First-principles data

transition-state theory on rev-vdW-DF2//r²SCAN+rVV10 gives the reaction PH3 → PH2* + H* (opening one of the surface's Si-Si bonds) on H-capped silicon (100)-(2×1) surface, one H on each atom of the dimers (1.18 nm² cell, gas at 10 Pa) (remark: this method missed its lab check on sticking probabilities; the product can fall back, so it assumes a further step that takes 1 s) a log10 of the site-normalised net rate (s⁻¹) at 150 °C, parallel reactions not considered of -14.1, a log10 of the site-normalised net rate (s⁻¹) at 250 °C, parallel reactions not considered of -11.1, a log10 of the site-normalised net rate (s⁻¹) at 350 °C, parallel reactions not considered of -9.4 and a log10 of the site-normalised net rate (s⁻¹) at 450 °C, parallel reactions not considered of -9.2.
transition-state theory on HSE06-D3(BJ)//r²SCAN+rVV10 gives the reaction O-[C3H9Si]* + MoOCl4 → O-MoCl4(O[C3H9Si])* at a full inhibitor layer of (dimethylamino)trimethylsilane (bound by SiMe3(NMe2) + H* → SiC3H9* + C2H7N; 2.8 per nm²) on a-SiO2 (4.1 OH/nm²) (1.45 nm² cell, gas at 10 Pa) (remark: not checked against measurements; one patch of a glass that a learned potential made; the product can fall back, so it assumes a further step that takes 1 s; the slab has a lower form; with estimated vibrations) a log10 of the site-normalised net rate (s⁻¹) at 250 °C, parallel reactions not considered of -15.8, a log10 of the site-normalised net rate (s⁻¹) at 400 °C, parallel reactions not considered of -14.2 and a log10 of the site-normalised net rate (s⁻¹) at 550 °C, parallel reactions not considered of -14.2.
transition-state theory on ωB97M-V//r²SCAN+rVV10 gives the reaction O-[C3H9Si]* + HfCp2Cl2 → O-Hf(C5H5)2Cl* + [C3H9Si]Cl (HfCp2Cl2 = dichlorobis(cyclopentadienyl)hafnium) at a full inhibitor layer of (dimethylamino)trimethylsilane (bound by SiMe3(NMe2) + H* → SiC3H9* + C2H7N; 2.5 per nm²) on a-HfO2 (6.7 OH/nm²) (1.19 nm² cell, gas at 10 Pa) (remark: not checked against measurements; a higher saddle may lie on the way; an unconfirmed saddle; one patch of a glass that a learned potential made; with estimated vibrations) a log10 of the site-normalised net rate (s⁻¹) at 150 °C, parallel reactions not considered of -29.9, a log10 of the site-normalised net rate (s⁻¹) at 250 °C, parallel reactions not considered of -24.3 and a log10 of the site-normalised net rate (s⁻¹) at 350 °C, parallel reactions not considered of -20.4.
transition-state theory on r²SCAN+rVV10 predicts that the reaction C3H7Cl2Si* + H* → C3H8 + Cl2Si* at a full inhibitor layer of trichloro(propyl)silane (bound by Si(nPr)Cl3 + H* → SiC3H7Cl2* + HCl; 2.6 per nm²) on a-Si3N4 with 4.3 NH2/nm² and 4.3 NH/nm² (1.16 nm² cell) (remark: this method missed its lab check on layers' densities and losses; its edge-sharing tetrahedra may be unusually reactive; one patch of a glass that a learned potential made; the loss may only thin the layer; the slab has a lower form; with estimated vibrations) has a log10 of the site-normalised net rate (s⁻¹) at 150 °C, parallel reactions not considered of -25.4, a log10 of the site-normalised net rate (s⁻¹) at 250 °C, parallel reactions not considered of -18.0, a log10 of the site-normalised net rate (s⁻¹) at 350 °C, parallel reactions not considered of -12.9 and a log10 of the site-normalised net rate (s⁻¹) at 450 °C, parallel reactions not considered of -9.3.
transition-state theory on r²SCAN+rVV10 gives the reaction Hf(OiPr)4 → Hf(OiPr)3* + OiPr* (Hf(OiPr)4 = tetraisopropoxohafnium) at a full inhibitor layer of butanethiol (bound by BuSH → C4H9* + S* + ½ H2; 2.7 per nm²) on pristine W(110) (1.48 nm² cell, gas at 10 Pa) (remark: not checked against measurements; an unconfirmed saddle; the inhibitors move aside, over an unknown barrier; the product can fall back, so it assumes a further step that takes 1 s; with estimated vibrations) a log10 of the site-normalised net rate (s⁻¹) at 150 °C, parallel reactions not considered of -7.7, a log10 of the site-normalised net rate (s⁻¹) at 250 °C, parallel reactions not considered of -8.7 and a log10 of the site-normalised net rate (s⁻¹) at 350 °C, parallel reactions not considered of -10.3.
transition-state theory on r²SCAN+rVV10 gives the reaction MoOCl4 → MoOCl3* + Cl* at a full inhibitor layer of pyridine (bound by pyridine → C5H4N* + ½ H2; 4.5 per nm²), less one molecule per cell, on clean TiN (100) facet (1.78 nm² cell, gas at 10 Pa) (remark: not checked against measurements; no saddle was found; the product can fall back, so it assumes a further step that takes 1 s; the products lie above the transition state; with estimated vibrations) a log10 of the site-normalised net rate (s⁻¹) at 250 °C, parallel reactions not considered of -3.1, a log10 of the site-normalised net rate (s⁻¹) at 400 °C, parallel reactions not considered of -2.4 and a log10 of the site-normalised net rate (s⁻¹) at 550 °C, parallel reactions not considered of -2.0.
transition-state theory on rev-vdW-DF2//r²SCAN+rVV10 gives the reaction O-H* + MoCp2H2 → O-MoH(C5H5)2* + H2 (MoCp2H2 = bis(cyclopentadienyl)dihydridomolybdenum) on a-Al2O3 (7.2 OH/nm²) (1.11 nm² cell, gas at 10 Pa) (remark: this method missed its lab check on sticking probabilities; one patch of a glass that a learned potential made; the slab has a lower form; with estimated vibrations) a log10 of the site-normalised net rate (s⁻¹) at 150 °C, parallel reactions not considered of -17.3, a log10 of the site-normalised net rate (s⁻¹) at 250 °C, parallel reactions not considered of -14.2, a log10 of the site-normalised net rate (s⁻¹) at 350 °C, parallel reactions not considered of -12.0 and a log10 of the site-normalised net rate (s⁻¹) at 450 °C, parallel reactions not considered of -10.4.
transition-state theory on r²SCAN+rVV10 predicts that the reaction Hf(OiPr)4 → C12H27HfO4* + H* (by C-H scission; Hf(OiPr)4 = tetraisopropoxohafnium) at a full inhibitor layer of aniline (bound by aniline → C6H6N* + ½ H2; 1.9 per nm²), less one molecule per cell, on bare Ru(0001) (1.57 nm² cell, gas at 10 Pa) (remark: not checked against measurements; assumes that the H is carried off; with estimated vibrations) has a log10 of the site-normalised net rate (s⁻¹) at 150 °C, parallel reactions not considered of 2.4, a log10 of the site-normalised net rate (s⁻¹) at 250 °C, parallel reactions not considered of 3.9 and a log10 of the site-normalised net rate (s⁻¹) at 350 °C, parallel reactions not considered of 4.0.
transition-state theory on optB88-vdW//r²SCAN+rVV10 predicts that the reaction [C5H7O2]* + Mo(C6H6)2 → [C5H7O2]Mo(C6H6)* + C6H6 at a full inhibitor layer of acetylacetone (enol) (bound by Hacac → C5H7O2* + ½ H2; 3.3 per nm²) on pristine Mo(110) (1.54 nm² cell, gas at 10 Pa) (remark: not checked against measurements; a structure isn't fully relaxed; from a constrained structure, not a true saddle; the separated products may be too high; the true top may be higher; with estimated vibrations) has a log10 of the site-normalised net rate (s⁻¹) at 150 °C, parallel reactions not considered of -17.3, a log10 of the site-normalised net rate (s⁻¹) at 250 °C, parallel reactions not considered of -13.4 and a log10 of the site-normalised net rate (s⁻¹) at 350 °C, parallel reactions not considered of -10.8.
transition-state theory on optB88-vdW//r²SCAN+rVV10 gives the reaction O-[C4H12NSi]* + Ru(EtCp)2 → O-Ru(EtCp)* + [C4H12NSi]EtCp* (Ru(EtCp)2 = bis(ethylcyclopentadienyl)ruthenium) at a full inhibitor layer of bis(dimethylamino)dimethylsilane (bound by SiMe2(NMe2)2 + H* → SiC4H12N* + C2H7N; 2.0 per nm²) on a-TiO2 (4.1 OH/nm²) (1.46 nm² cell, gas at 10 Pa) (remark: not checked against measurements; one patch of a glass that a learned potential made; the product can fall back, so it assumes a further step that takes 1 s; with estimated vibrations) a log10 of the site-normalised net rate (s⁻¹) at 150 °C, parallel reactions not considered of -30.4, a log10 of the site-normalised net rate (s⁻¹) at 250 °C, parallel reactions not considered of -27.4 and a log10 of the site-normalised net rate (s⁻¹) at 350 °C, parallel reactions not considered of -25.4.
transition-state theory on HSE06-D3(BJ)//r²SCAN+rVV10 predicts that the reaction O-H* + Hf(NMe2)4 → O-Hf(NMe2)3* + HNMe2 (Hf(NMe2)4 = tetrakis(dimethylamido)hafnium) at a full inhibitor layer of trimethoxy(propyl)silane (bound by Si(nPr)(OMe)3 + H* → SiC5H13O2* + CH4O; 1.6 per nm²), less one molecule per cell, on a-Ta2O5 (4.7 OH/nm²) (1.27 nm² cell, gas at 10 Pa) (remark: not checked against measurements; a higher saddle may lie on the way; an unconfirmed saddle; one patch of a glass that a learned potential made; the slab has a lower form; with estimated vibrations) has a log10 of the site-normalised net rate (s⁻¹) at 150 °C, parallel reactions not considered of 4.1, a log10 of the site-normalised net rate (s⁻¹) at 250 °C, parallel reactions not considered of 3.7 and a log10 of the site-normalised net rate (s⁻¹) at 350 °C, parallel reactions not considered of 2.3.
transition-state theory on HSE06-D3(BJ)//r²SCAN+rVV10 predicts that the reaction [C4H9S]* + Hf(NMe2)4 → NMe2* + [C4H9S]Hf(NMe2)3 (Hf(NMe2)4 = tetrakis(dimethylamido)hafnium) at a full inhibitor layer of butanethiol (bound by BuSH + OH* → C4H9S* + H2O; 3.0 per nm²) on hydroxylated (-111) surface of monoclinic ZrO2, with 4.5 bridging OH groups per nm² (1.33 nm² cell, gas at 10 Pa) (remark: not checked against measurements; in the adsorbed product the ligand only bridges to the surface; no saddle was found; the products lie above the transition state; with estimated vibrations) has a log10 of the site-normalised net rate (s⁻¹) at 150 °C, parallel reactions not considered of -6.1, a log10 of the site-normalised net rate (s⁻¹) at 250 °C, parallel reactions not considered of -4.3 and a log10 of the site-normalised net rate (s⁻¹) at 350 °C, parallel reactions not considered of -3.3.